DFT results

With PBEsol, we obtain for a (001)-oriented surface of Al1 Hf2 [#140] a surface energy γ of 2.07 J m⁻². Calculations on Hf15WO32 [P1] with r2SCAN (remark: the magnetic order is undecided) yield a largest site-resolved magnetic moment of 0.89 Bohr magnetons, a magnetisation μ0M of 0.04 T and an energy advantage of parallel spin alignment over the best alternative arrangement of 0.0 meV per magnetic atom. With r2SCAN, we obtain for Cu6 Sn5 [#15] a sulfur adsorption energy calculated with the r²SCAN functional of -1.288 eV. With r2SCAN (on a learned potential's structures, which DFT didn't relax again where its forces were small, with any size correction from that potential's own relaxations), we obtain for NaTbO2 [R-3m] a lowest energy barrier for long-range migration of interstitial Cu of 0.407 eV. With an optimally tuned hybrid (PBE-based), we obtain for NaInS2 [R-3m] a tuned short-range Fock exchange fraction α of 25.4 % and a position variance ⟨r²⟩ − ⟨r⟩² of the tuning Wannier function of 2.47 Å². Calculations on Gd1 La3 O6 [#206] with r2SCAN (remark: the magnetic order is undecided) yield a magnetic moment of 0.70 μB per atom. With RPA, on RPBE's structures, we obtain for a (112)-oriented surface of Al1 Ge1 Ta4 [#97] a CO adsorption energy (RPA) of -1.82 eV. With r2SCAN, we obtain for Gd2 Hg1 [#139] a shear modulus of 30 GPa and a Young's modulus E of 77 GPa.